First-principles data

CsRbCd₂SbAs (Imm2) by HSE06 → alloy formation enthalpy from the P4mm parent compounds CsRbCd₂Sb₂ and CsRbCd₂As₂ 8.461 meV per atom